Relaxed structures from a DFT study of one Bi atom on free-standing monolayer 1H-MoTe2 with O in place of one Te of the upper face

They can include metastable forms and reference structures, such as a clean host or a free molecule. Learned potentials proposed many of the starting structures, and made any amorphous part.

A slab (BiMo21OTe41, net moment 1 μB), relaxed in r2SCAN+rVV10:
64
Lattice="15.928 3.0653 0 -10.6187 12.2614 0 0 0 18" pbc="T T F"
Te 5.28 15.312 6.026
Te -1.804 3.029 6.369
Te 1.749 3.024 6.371
Te 5.294 3.054 6.399
Te 8.831 3.054 6.417
Te 12.378 3.071 6.371
Te -3.569 6.109 6.415
Te -0.026 6.114 6.391
Te 3.508 6.104 6.417
Te 7.05 6.115 6.426
Te 10.579 6.125 6.399
Te -5.341 9.178 6.391
Te -1.799 9.181 6.418
Te 1.746 9.184 6.415
Te 5.277 9.167 6.399
Te 8.81 9.188 6.417
Te -3.574 12.25 6.415
Te -0.03 12.25 6.391
Te -7.123 12.261 6.368
Te 3.531 12.252 6.369
Te 7.022 12.252 6.371
Mo 1.559 0.896 8.063
Mo 14.317 3.969 8.064
Mo 5.275 13.482 8.064
Mo 5.252 1.022 8.188
Mo -0.027 4.044 8.16
Mo 3.512 4.035 8.19
Mo 7.055 4.065 8.214
Mo 10.621 4.092 8.191
Mo -5.345 7.147 8.205
Mo -1.789 7.123 8.203
Mo 1.735 7.127 8.205
Mo 5.272 7.136 8.214
Mo 8.822 7.145 8.214
Mo 12.36 7.105 8.188
Mo -7.133 10.215 8.16
Mo -3.587 10.201 8.203
Mo -0.022 10.22 8.203
Mo 3.537 10.219 8.188
Mo 7.017 10.221 8.19
Mo -1.787 13.268 8.205
Mo 1.763 13.283 8.16
O 5.281 15.312 9.029
Te -1.744 2.924 9.934
Te 1.688 2.916 9.932
Te 12.502 3.071 9.933
Te -7.244 12.262 9.934
Te 3.591 12.356 9.934
Te 6.96 12.359 9.933
Te 5.271 3.037 10.005
Te 8.858 3.054 9.996
Te -3.564 6.092 9.987
Te -0.027 6.071 9.989
Te 3.494 6.08 9.995
Te 7.05 6.115 10.008
Te 10.605 6.114 10.005
Te -5.378 9.201 9.989
Te -1.799 9.181 9.99
Te 1.758 9.197 9.988
Te 5.273 9.195 10.005
Te 8.797 9.212 9.996
Te -3.592 12.253 9.988
Te 0.008 12.271 9.989
Bi 5.284 15.314 11.974

A slab (BiMo21OTe41, net moment 1 μB), relaxed in r2SCAN+rVV10:
64
Lattice="15.928 3.0653 0 -10.6187 12.2614 0 0 0 18" pbc="T T F"
Bi 1.841 3.062 5.851
Te 5.304 15.31 8.153
Te -1.79 3.031 8.494
Te 5.318 3.059 8.513
Te 8.852 3.059 8.533
Te 12.4 3.076 8.506
Te -0.015 6.11 8.507
Te 3.534 6.117 8.526
Te 10.596 6.129 8.526
Te -5.332 9.18 8.517
Te -1.789 9.18 8.535
Te 1.76 9.175 8.548
Te 5.298 9.176 8.523
Te 8.828 9.192 8.542
Te -0.02 12.249 8.504
Te 3.545 12.249 8.484
Te -7.122 12.264 8.487
Te -3.571 12.256 8.548
Te 7.038 12.256 8.512
Te 1.765 3.022 8.64
Te -3.551 6.109 8.555
Te 7.065 6.12 8.567
Mo 1.576 0.824 10.231
Mo 14.342 3.972 10.203
Mo 5.27 13.477 10.2
Mo 5.243 1.037 10.316
Mo 7.076 4.049 10.341
Mo -0.072 4.089 10.316
Mo 3.592 4.085 10.33
Mo 10.63 4.096 10.318
Mo -1.758 7.134 10.333
Mo 1.752 7.102 10.329
Mo 12.379 7.092 10.322
Mo -5.337 7.151 10.335
Mo 5.272 7.153 10.344
Mo 8.847 7.154 10.345
Mo -7.109 10.229 10.294
Mo -3.575 10.195 10.325
Mo -0.02 10.223 10.321
Mo 3.56 10.225 10.313
Mo 7.038 10.215 10.324
Mo -1.766 13.278 10.323
Mo 1.775 13.272 10.275
O 5.277 15.289 11.164
Te 1.716 2.937 12.03
Te 12.508 3.063 12.047
Te -1.745 2.923 12.083
Te 5.303 3.039 12.149
Te 8.878 3.051 12.126
Te -3.544 6.094 12.108
Te -0.015 6.095 12.142
Te 3.516 6.104 12.145
Te 7.064 6.117 12.124
Te 10.619 6.113 12.138
Te -5.361 9.202 12.12
Te -1.787 9.19 12.119
Te 1.769 9.195 12.097
Te 5.289 9.205 12.137
Te 8.817 9.214 12.133
Te -7.21 12.255 12.092
Te -3.58 12.26 12.098
Te 0.02 12.27 12.109
Te 3.591 12.345 12.062
Te 6.976 12.357 12.052

A slab (BiMo21OTe41, net moment 1 μB), relaxed in r2SCAN+rVV10:
64
Lattice="15.928 3.0653 0 -10.6187 12.2614 0 0 0 18" pbc="T T F"
Bi 5.305 15.291 5.651
Te 5.306 15.315 8.412
Te -1.784 3.049 8.697
Te 1.783 3.044 8.699
Te 5.321 3.073 8.74
Te 8.856 3.072 8.75
Te 12.4 3.096 8.708
Te -3.546 6.127 8.743
Te 0 6.127 8.723
Te 10.604 6.143 8.74
Te -5.32 9.197 8.725
Te -1.772 9.197 8.746
Te 1.776 9.198 8.746
Te 5.305 9.179 8.742
Te -7.091 12.284 8.705
Te -3.543 12.267 8.741
Te 0.004 12.267 8.724
Te 3.571 12.261 8.711
Te 7.037 12.262 8.711
Te 3.537 6.12 8.751
Te 7.077 6.132 8.763
Te 8.834 9.204 8.753
Mo 1.608 0.94 10.415
Mo 14.319 4.013 10.418
Mo 5.305 13.458 10.442
Mo 5.289 1.032 10.524
Mo -0.001 4.052 10.489
Mo 3.531 4.056 10.53
Mo 10.643 4.103 10.529
Mo -1.767 7.139 10.532
Mo 1.763 7.142 10.537
Mo 12.391 7.13 10.525
Mo -5.319 7.162 10.538
Mo -7.114 10.232 10.493
Mo -3.557 10.221 10.531
Mo 0.007 10.231 10.532
Mo 3.559 10.229 10.53
Mo 7.048 10.235 10.534
Mo -1.761 13.285 10.536
Mo 1.798 13.301 10.493
Mo 7.086 4.084 10.552
Mo 5.3 7.146 10.554
Mo 8.846 7.163 10.553
O -0.002 0.003 11.304
Te 1.718 2.947 12.275
Te -1.724 2.957 12.275
Te 5.299 3.053 12.337
Te 8.883 3.065 12.334
Te 12.513 3.084 12.272
Te -3.538 6.114 12.323
Te -0.003 6.084 12.315
Te 3.518 6.099 12.335
Te 7.078 6.13 12.349
Te 10.633 6.131 12.338
Te -5.351 9.221 12.316
Te -1.772 9.197 12.319
Te 1.779 9.207 12.325
Te 5.3 9.206 12.344
Te 8.829 9.227 12.336
Te -7.2 12.276 12.269
Te -3.558 12.267 12.323
Te 0.038 12.286 12.316
Te 3.603 12.352 12.284
Te 7.003 12.358 12.286

A slab (BiMo21OTe41, net moment 1 μB), relaxed in r2SCAN+rVV10:
64
Lattice="15.928 3.0653 0 -10.6187 12.2614 0 0 0 18" pbc="T T F"
Bi 3.263 14.138 5.665
Te 0.017 0.012 8.326
Te -1.772 3.048 8.683
Te 1.787 3.037 8.7
Te 5.325 3.075 8.726
Te 8.859 3.077 8.739
Te 12.402 3.097 8.696
Te -3.538 6.126 8.731
Te 0.008 6.133 8.705
Te 3.542 6.12 8.744
Te 10.606 6.145 8.721
Te -5.307 9.197 8.703
Te -1.766 9.199 8.732
Te 1.78 9.196 8.733
Te 5.308 9.181 8.723
Te 8.838 9.208 8.738
Te -7.093 12.287 8.696
Te -3.543 12.272 8.733
Te 0 12.267 8.698
Te 3.566 12.26 8.695
Te 7.055 12.27 8.686
Te 7.081 6.133 8.754
Mo 1.588 0.913 10.405
Mo 14.355 3.985 10.378
Mo 5.31 13.508 10.378
Mo 5.288 1.042 10.514
Mo 0.004 4.065 10.474
Mo 3.545 4.053 10.521
Mo 7.085 4.083 10.542
Mo 10.642 4.116 10.522
Mo -1.756 7.14 10.517
Mo 1.763 7.143 10.526
Mo 12.391 7.122 10.507
Mo -5.312 7.168 10.52
Mo 5.305 7.155 10.542
Mo 8.854 7.166 10.539
Mo -7.097 10.231 10.473
Mo -3.555 10.219 10.517
Mo 0.012 10.239 10.516
Mo 3.567 10.224 10.52
Mo 7.046 10.242 10.512
Mo -1.752 13.287 10.521
Mo 1.791 13.3 10.466
O 0.002 0.003 11.334
Te -1.714 2.945 12.244
Te 12.53 3.086 12.241
Te 3.619 12.373 12.242
Te 6.994 12.379 12.244
Te 1.719 2.944 12.257
Te 5.303 3.054 12.334
Te 8.887 3.067 12.322
Te -3.531 6.112 12.303
Te 0.001 6.087 12.306
Te 3.523 6.102 12.322
Te 7.084 6.134 12.335
Te 10.637 6.138 12.331
Te -5.345 9.221 12.304
Te -1.766 9.199 12.302
Te 1.782 9.212 12.311
Te 5.308 9.214 12.333
Te 8.831 9.237 12.315
Te -7.2 12.275 12.255
Te -3.553 12.269 12.306
Te 0.044 12.289 12.302

A slab (BiMo21OTe41, net moment 1 μB), relaxed in r2SCAN+rVV10:
64
Lattice="15.928 3.0653 0 -10.6187 12.2614 0 0 0 18" pbc="T T F"
Te 5.186 15.264 6.617
Te 12.196 2.989 6.718
Te 3.482 12.168 6.815
Te 10.648 6.144 6.943
Te 0.015 6.185 6.919
Te -0.082 12.191 6.879
Te -1.672 2.997 6.959
Te 8.787 3.048 6.97
Te -3.514 6.092 6.997
Te 3.606 6.148 7.012
Te 7.113 6.141 7.019
Te -1.827 9.193 7.009
Te 1.784 9.163 6.951
Te 5.391 9.234 6.975
Te 8.88 9.232 7.03
Te 5.322 3.011 7.071
Te 1.863 3.147 7.084
Te -5.329 9.221 7.064
Te -3.657 12.258 7.081
Te 7.134 12.371 7.074
Te -7.477 12.466 7.76
Mo 13.989 3.775 8.507
Mo 1.726 13.247 8.612
Mo 5.096 13.341 8.602
Mo 10.637 4.06 8.692
Mo 12.469 7.057 8.731
Mo 0.015 10.204 8.734
Mo 3.561 10.229 8.72
Mo 7.091 4.093 8.82
Mo 0.085 4.241 8.762
Mo -5.254 7.13 8.826
Mo -1.736 7.129 8.774
Mo 1.777 7.152 8.778
Mo 5.35 7.224 8.795
Mo 8.913 7.156 8.791
Mo 7.093 10.275 8.817
Mo -1.737 13.246 8.753
Mo 0.64 1.436 8.85
Mo 3.703 4.17 8.873
Mo -3.56 10.204 8.866
Mo 5.405 1.101 9.014
Mo -6.948 10.119 9.025
O 4.848 15.078 9.543
Te -1.557 2.761 10.395
Te 12.378 2.971 10.482
Te 8.914 3.057 10.536
Te 10.708 6.073 10.535
Te 1.8 9.221 10.535
Te 0.056 12.243 10.508
Te 3.471 12.296 10.481
Te -3.458 6.009 10.562
Te 0.012 6.189 10.62
Te 7.132 6.172 10.582
Te 3.597 6.251 10.616
Te -1.716 9.176 10.573
Te 8.869 9.205 10.596
Te 5.318 9.265 10.583
Te 6.89 12.417 10.571
Te 5.407 3.156 10.734
Te 1.867 3.355 10.736
Te -5.18 9.045 10.747
Te -3.367 12.254 10.674
Te -6.566 12.06 11.075
Bi 1.32 0.573 11.383

A slab (BiMo21OTe41, net moment 1 μB), relaxed in r2SCAN+rVV10:
64
Lattice="15.928 3.0653 0 -10.6187 12.2614 0 0 0 18" pbc="T T F"
Te 5.036 15.271 6.86
Te 12.106 2.958 7.046
Te -6.645 12.132 7.125
Te 0.037 6.271 7.188
Te -5.168 9.085 7.243
Te 0.002 12.179 7.224
Te 3.504 12.219 7.185
Te -1.728 3.027 7.262
Te 5.318 3.043 7.334
Te 8.777 3.053 7.289
Te 1.807 3.201 7.269
Te -3.483 6.086 7.279
Te 10.598 6.135 7.265
Te 3.568 6.181 7.306
Te 7.066 6.152 7.331
Te -1.715 9.164 7.294
Te 1.836 9.206 7.299
Te 5.353 9.228 7.303
Te 8.868 9.212 7.324
Te -3.394 12.193 7.269
Te 7.079 12.31 7.366
Mo 0.176 1.769 8.887
Mo 13.799 3.797 8.868
Mo 10.598 4.064 9.034
Mo 1.734 13.262 8.993
Mo 5.047 13.42 8.989
Mo 7.067 4.093 9.11
Mo 3.602 4.165 9.112
Mo 0.053 4.396 9.051
Mo -5.219 7.103 9.099
Mo -1.714 7.124 9.088
Mo 8.873 7.15 9.1
Mo 12.393 7.109 9.051
Mo 1.769 7.18 9.102
Mo 5.301 7.214 9.12
Mo -6.783 10.088 9.108
Mo -3.465 10.16 9.1
Mo 0.053 10.202 9.081
Mo 7.09 10.229 9.116
Mo 3.586 10.272 9.088
Mo -5.046 13.239 9.122
Mo -1.679 13.237 9.068
Bi -8.591 12.139 9.163
O 15.384 3.055 9.888
Te -1.681 2.903 10.705
Te 1.738 3.046 10.784
Te 7.013 12.377 10.816
Te 12.299 2.987 10.885
Te 5.327 3.054 10.901
Te 8.857 3.051 10.857
Te -3.467 6.04 10.88
Te 10.648 6.094 10.861
Te 3.545 6.172 10.924
Te 7.085 6.152 10.894
Te -1.695 9.161 10.888
Te 1.832 9.229 10.888
Te 8.883 9.206 10.892
Te 5.331 9.252 10.92
Te -3.336 12.2 10.922
Te 0.067 12.236 10.87
Te 3.511 12.347 10.886
Te 0.029 6.22 10.976
Te -5.158 9.072 10.962
Te -6.581 12.118 11.14

A slab (BiMo21OTe41, net moment 1 μB), relaxed in r2SCAN+rVV10:
64
Lattice="15.928 3.0653 0 -10.6187 12.2614 0 0 0 18" pbc="T T F"
Bi -7.05 12.309 5.85
Te 15.91 3.071 8.156
Te -1.795 3.04 8.511
Te 1.754 3.023 8.492
Te 5.311 3.074 8.516
Te 12.385 3.086 8.491
Te -3.563 6.12 8.539
Te -0.02 6.121 8.515
Te 7.065 6.133 8.548
Te 10.592 6.139 8.529
Te -5.337 9.189 8.509
Te 1.756 9.192 8.532
Te 5.287 9.177 8.525
Te -3.551 12.263 8.522
Te -0.016 12.259 8.505
Te 3.548 12.266 8.505
Te 7.031 12.262 8.499
Te 8.841 3.067 8.557
Te 3.517 6.104 8.554
Te -1.797 9.195 8.552
Te 8.822 9.206 8.56
Te -7.116 12.274 8.639
Mo 1.505 0.946 10.233
Mo 14.311 3.968 10.203
Mo 5.293 13.501 10.205
Mo 5.338 1.065 10.329
Mo 3.52 4.019 10.321
Mo -0.004 4.058 10.293
Mo 7.052 4.092 10.343
Mo 10.64 4.106 10.322
Mo -1.784 7.125 10.328
Mo 1.735 7.142 10.328
Mo 5.292 7.148 10.341
Mo 8.833 7.15 10.346
Mo 12.364 7.125 10.324
Mo -5.318 7.17 10.34
Mo -7.115 10.152 10.317
Mo -3.596 10.229 10.328
Mo -0.002 10.236 10.323
Mo 3.542 10.219 10.315
Mo 7.014 10.242 10.325
Mo -1.773 13.259 10.33
Mo 1.765 13.3 10.279
O 15.879 3.058 11.166
Te -7.21 12.274 12.033
Te 3.591 12.36 12.049
Te -1.738 2.941 12.056
Te 1.698 2.949 12.092
Te 5.289 3.063 12.15
Te 8.866 3.062 12.111
Te 12.497 3.076 12.067
Te -3.55 6.104 12.126
Te -0.019 6.087 12.118
Te 3.502 6.088 12.11
Te 7.061 6.132 12.144
Te 10.615 6.126 12.139
Te -5.349 9.203 12.145
Te -1.79 9.197 12.101
Te 1.764 9.205 12.116
Te 5.277 9.202 12.135
Te 8.808 9.228 12.118
Te -3.557 12.262 12.137
Te 0.025 12.279 12.114
Te 6.96 12.357 12.083

A slab (BiMo21OTe41, net moment 1 μB), relaxed in r2SCAN+rVV10:
64
Lattice="15.928 3.0653 0 -10.6187 12.2614 0 0 0 18" pbc="T T F"
Te 1.818 3.12 6.841
Te 5.345 3.094 6.821
Te 8.859 3.077 6.816
Te 12.379 3.059 6.831
Te 3.569 6.176 6.821
Te 7.107 6.173 6.835
Te -1.785 9.166 6.841
Te 1.762 9.181 6.826
Te -3.513 12.249 6.816
Te -0.013 12.234 6.806
Te -7.013 12.277 6.842
Te 3.528 12.255 6.829
Te -1.747 2.972 6.914
Te -3.541 6.1 6.873
Te -0.01 6.094 6.872
Te 10.639 6.15 6.866
Te -5.335 9.196 6.884
Te 5.333 9.241 6.851
Te 8.842 9.236 6.869
Te 7.018 12.34 6.912
Te 0.125 0.073 6.951
Mo 5.382 1.041 8.62
Mo 7.106 4.117 8.617
Mo 10.606 4.081 8.634
Mo 3.591 4.151 8.621
Mo 1.78 7.15 8.632
Mo 5.331 7.19 8.631
Mo -3.53 10.223 8.641
Mo -0.009 10.201 8.622
Mo 3.515 10.208 8.633
Mo -1.757 13.283 8.61
Mo 1.733 13.258 8.614
Mo 1.988 1.151 8.687
Mo 14.115 3.923 8.682
Mo -3.511 4.061 8.675
Mo 0.033 4.054 8.685
Mo -5.305 7.143 8.671
Mo -1.779 7.138 8.655
Mo 8.859 7.181 8.653
Mo -7.086 10.266 8.689
Mo 7.077 10.27 8.671
Mo 5.148 13.325 8.681
O 4.571 14.896 9.884
Te 5.358 3.101 10.414
Te 8.841 3.064 10.418
Te 0.005 6.135 10.441
Te 10.621 6.122 10.445
Te 3.575 6.18 10.431
Te 7.091 6.152 10.431
Te -5.296 9.195 10.449
Te -1.77 9.19 10.436
Te 1.753 9.182 10.428
Te 5.306 9.224 10.439
Te -0.018 12.241 10.418
Te -3.492 12.269 10.429
Te -1.723 2.94 10.464
Te 12.301 3.006 10.46
Te 1.865 3.204 10.479
Te -3.528 6.107 10.468
Te 8.84 9.221 10.464
Te 3.444 12.212 10.459
Te -6.917 12.28 10.482
Te 6.999 12.369 10.466
Bi 0.7 0.409 11.194

A slab (BiMo21OTe41, net moment 1 μB), relaxed in r2SCAN+rVV10:
64
Lattice="15.928 3.0653 0 -10.6187 12.2614 0 0 0 18" pbc="T T F"
Te 5.113 15.222 6.814
Te 3.453 12.172 7.046
Te 12.229 3.051 7.063
Te -0.076 12.228 7.139
Te 8.724 3.058 7.211
Te 10.579 6.128 7.216
Te 3.519 6.223 7.2
Te -1.8 9.147 7.222
Te 1.733 9.183 7.196
Te 5.327 9.215 7.211
Te -3.525 12.182 7.18
Te -1.723 3.029 7.264
Te -3.529 6.062 7.251
Te 0.003 6.146 7.251
Te 7.035 6.103 7.262
Te -5.277 9.139 7.252
Te 8.837 9.199 7.255
Te 7.092 12.323 7.264
Te 5.147 2.99 7.465
Te 1.695 3.059 7.495
Te -7.145 12.194 7.511
Mo 14.076 3.855 8.821
Mo 5.07 13.341 8.815
Mo 1.724 13.259 8.872
Mo 10.54 4.052 8.972
Mo -5.276 7.098 9.05
Mo -1.768 7.14 9.044
Mo 8.818 7.142 9.037
Mo 12.376 7.061 9.021
Mo 5.287 7.196 9.038
Mo -0.027 10.217 8.98
Mo 3.507 10.228 8.964
Mo 7.048 10.256 9.022
Mo -1.789 13.262 8.992
Mo 7.032 4.073 9.081
Mo 1.772 7.209 9.061
Mo -3.509 10.19 9.061
Mo -0.062 4.259 9.165
Mo 3.445 4.429 9.163
Mo -6.934 10.054 9.161
Mo -5.079 13.046 9.153
Mo 3.135 1.82 9.379
O 4.852 15.068 9.78
Te 12.35 3 10.717
Te 0.035 12.276 10.744
Te 3.472 12.303 10.726
Te -1.759 2.83 10.761
Te 8.83 3.039 10.817
Te -3.516 6.017 10.827
Te 7.053 6.143 10.842
Te 10.591 6.075 10.806
Te -1.734 9.182 10.829
Te 8.814 9.205 10.82
Te 1.756 9.285 10.804
Te 5.289 9.276 10.807
Te 6.901 12.396 10.752
Te 5.224 3.025 10.874
Te -0.029 6.292 10.927
Te -5.175 9.038 10.926
Te -3.326 12.171 10.945
Bi 1.15 0.659 10.998
Te 3.562 6.388 10.965
Te 1.736 3.561 11.186
Te -6.664 11.975 11.175

A slab (BiMo21OTe41, net moment 1 μB), relaxed in r2SCAN+rVV10:
64
Lattice="15.928 3.0653 0 -10.6187 12.2614 0 0 0 18" pbc="T T F"
Te 5.012 15.077 6.885
Te 12.196 3.011 7.24
Te 3.378 12.131 7.237
Te -0.006 6.207 7.345
Te 3.567 6.347 7.325
Te -3.437 12.164 7.306
Te -0.075 12.215 7.348
Te -1.794 2.998 7.422
Te 8.767 3.053 7.405
Te 1.834 3.36 7.357
Te -3.531 6.066 7.401
Te 7.057 6.14 7.424
Te 10.581 6.116 7.412
Te -5.245 9.126 7.373
Te -1.792 9.139 7.394
Te 1.709 9.196 7.364
Te 5.326 9.249 7.389
Te 8.854 9.205 7.433
Te 7.055 12.3 7.394
Te 5.231 3.019 7.525
Te -6.974 12.168 7.452
Mo 13.968 3.775 9.049
Mo 5.022 13.214 9.024
Mo 1.7 13.259 9.094
Bi 0.685 1.184 9.172
Mo 10.574 4.035 9.179
Mo 7.058 4.099 9.227
Mo -0.034 4.282 9.194
Mo 3.533 4.513 9.237
Mo -5.251 7.124 9.21
Mo -1.764 7.114 9.199
Mo 8.822 7.146 9.214
Mo 12.363 7.099 9.199
Mo 1.767 7.213 9.202
Mo 5.308 7.231 9.208
Mo -6.968 10.079 9.201
Mo -3.507 10.197 9.206
Mo -0.036 10.196 9.175
Mo 3.471 10.21 9.156
Mo 7.058 10.27 9.186
Mo -5.015 13.038 9.233
Mo -1.793 13.249 9.188
Mo 3.278 1.899 9.258
O 4.79 14.873 10.105
Te -1.764 2.875 10.893
Te 3.442 12.252 10.95
Te 6.935 12.409 10.883
Te 5.248 3.027 10.958
Te 8.819 3.043 10.995
Te 12.33 2.973 10.987
Te -3.517 6.053 11.007
Te 10.599 6.088 10.988
Te 7.058 6.153 11.014
Te -5.246 9.126 11.041
Te -1.766 9.15 10.994
Te 1.733 9.245 10.992
Te 8.834 9.231 10.98
Te 5.303 9.298 10.981
Te -6.949 12.131 11.015
Te 0.005 12.248 10.953
Te 1.819 3.414 11.085
Te -0.008 6.21 11.051
Te 3.566 6.385 11.11
Te -3.386 12.162 11.115

A slab (BiMo21OTe41, net moment 1 μB), relaxed in r2SCAN+rVV10:
64
Lattice="15.928 3.0653 0 -10.6187 12.2614 0 0 0 18" pbc="T T F"
Bi 1.891 1.068 6.434
Te 4.798 15.029 7.157
Te 1.65 3.765 7.592
Te -6.523 11.79 7.594
Te 5.154 2.992 7.82
Te 3.575 6.381 7.828
Te -3.328 12.187 7.829
Te -1.826 2.98 7.87
Te 8.777 3.052 7.922
Te 12.219 3.052 7.857
Te 7.045 6.13 7.949
Te 10.561 6.132 7.926
Te -0.092 6.357 7.873
Te -5.143 8.967 7.885
Te 5.323 9.217 7.932
Te 3.46 12.149 7.859
Te -0.006 12.241 7.91
Te 7.005 12.256 7.869
Te -3.522 6.05 7.98
Te -1.754 9.199 7.976
Te 1.741 9.241 7.952
Te 8.839 9.187 7.979
Mo 2.942 1.698 8.966
Mo 14.193 3.86 9.521
Mo 5.151 13.436 9.525
Mo -0.136 4.281 9.584
Mo 3.492 4.382 9.58
Mo -6.958 9.985 9.588
Mo -5.088 13.127 9.585
Mo 6.984 4.049 9.692
Mo 10.541 4.095 9.712
Mo 12.359 7.057 9.727
Mo 1.762 7.193 9.722
Mo -3.527 10.219 9.732
Mo 3.542 10.198 9.739
Mo 7.037 10.24 9.726
Mo -1.744 13.27 9.739
Mo 1.749 13.272 9.669
Mo -5.272 7.072 9.783
Mo 8.818 7.135 9.752
Mo -1.787 7.17 9.783
Mo 5.295 7.195 9.751
Mo -0.005 10.251 9.768
O 5.122 15.223 10.231
Te 1.713 2.957 11.046
Te -7.195 12.259 11.043
Te 5.158 3 11.346
Te -1.687 2.862 11.373
Te 12.433 3.076 11.434
Te 6.97 12.431 11.376
Te 8.77 3.072 11.507
Te 0 6.126 11.541
Te 7.033 6.077 11.519
Te 10.592 6.098 11.546
Te -5.304 9.156 11.542
Te 1.771 9.218 11.55
Te 8.801 9.2 11.544
Te 0.035 12.304 11.547
Te 3.585 12.344 11.45
Te -3.517 6.02 11.565
Te 3.52 6.175 11.561
Te -1.781 9.214 11.566
Te 5.316 9.232 11.558
Te -3.515 12.254 11.561

A slab (BiMo21OTe41, net moment 1 μB), relaxed in r2SCAN+rVV10:
64
Lattice="15.928 3.0653 0 -10.6187 12.2614 0 0 0 18" pbc="T T F"
Te 5.267 15.313 6.555
Te 12.334 3.076 6.705
Te -3.517 12.243 6.748
Te -0.015 12.239 6.747
Te 3.513 12.217 6.701
Te -1.77 3.052 6.779
Te 5.342 3.096 6.793
Te 8.837 3.064 6.781
Te -3.548 6.125 6.82
Te 0.003 6.082 6.813
Te 3.544 6.178 6.756
Te 7.073 6.166 6.812
Te 10.605 6.154 6.79
Te -5.344 9.228 6.816
Te -1.797 9.177 6.812
Te 1.75 9.162 6.792
Te 5.314 9.223 6.779
Te 8.837 9.237 6.816
Te 7.064 12.299 6.772
Te 1.821 2.965 6.983
Te -7.145 12.367 6.978
Mo 14.152 3.984 8.465
Mo 1.778 13.288 8.505
Mo 5.208 13.342 8.463
Mo 5.495 1.072 8.609
Mo -0.035 4.058 8.63
Mo 7.1 4.107 8.589
Mo 10.617 4.086 8.56
Mo 3.67 4.237 8.612
Mo -1.762 7.13 8.604
Mo 1.774 7.121 8.601
Mo 12.39 7.116 8.592
Mo -5.313 7.177 8.609
Mo 5.281 7.207 8.591
Mo 8.85 7.184 8.597
Mo -7.121 10.214 8.628
Mo -3.563 10.244 8.602
Mo -0.004 10.219 8.572
Mo 3.526 10.227 8.561
Mo 7.041 10.28 8.59
Mo -1.757 13.259 8.567
Mo 1.396 0.81 8.751
O 4.994 15.151 9.483
Te 12.414 3.044 10.321
Te 1.847 3.077 10.322
Te -7.025 12.33 10.326
Te 0.036 12.273 10.345
Te 3.528 12.303 10.323
Te -1.757 2.921 10.369
Te 5.373 3.106 10.419
Te 8.87 3.059 10.362
Te -3.54 6.105 10.389
Te -0.004 6.109 10.411
Te 10.61 6.12 10.377
Te 3.557 6.205 10.446
Te 7.074 6.164 10.374
Te -5.327 9.213 10.409
Te -1.773 9.196 10.374
Te 1.761 9.199 10.366
Te 5.29 9.245 10.384
Te 8.819 9.241 10.384
Te -3.466 12.255 10.437
Te 6.956 12.377 10.372
Bi 0.567 0.342 11.445
